Calculated properties

| crystal | space group | case | method | remark | result |
|---|---|---|---|---|---|
| Si | Fd-3m | cleavage through a sheet of As on Si sites in the (111) plane, 1.95 As per nm² or 1 per 4 primitive cells of the plane, neutral cell, cut between atomic planes 2.36 Å apart | r2SCAN meta-GGA | - | traction (at a rigid opening of 0.25 Å) 15.7 GPa; traction (at a rigid opening of 0.45 Å) 18.9 GPa; traction (at a rigid opening of 0.53 Å) 19.1 GPa; traction (at a rigid opening of 0.65 Å) 18.8 GPa; traction (at a rigid opening of 0.9 Å) 16.4 GPa; traction (at a rigid opening of 1.4 Å) 11.5 GPa |
| Co | P63/mmc | cleavage through a sheet of Pd on Co sites in the (0001) plane, 4.78 Pd per nm² or 1 per 4 primitive cells of the plane, neutral cell, cut between atomic planes 1.98 Å apart | DFT (PBEsol) | - | traction (at a rigid opening of 2.2 Å) 5.43 GPa |
| cubic Cu (copper) | Fm-3m | (111) cleavage through a layer of substitutional Bi on Cu sites, 4.52 Bi atoms/nm² (1 per 4 primitive surface cells), charge-neutral supercell, cleaved between atomic layers 2.06 Å apart | r2SCAN meta-GGA | the guests by themselves already part the crystal | traction (at a rigid opening of 0.25 Å) 5.19 GPa; traction (at a rigid opening of 0.45 Å) 6.29 GPa; traction (at a rigid opening of 0.53 Å) 6.41 GPa; traction (at a rigid opening of 0.65 Å) 6.24 GPa; traction (at a rigid opening of 0.9 Å) 5.51 GPa; traction (at a rigid opening of 1.4 Å) 3.38 GPa |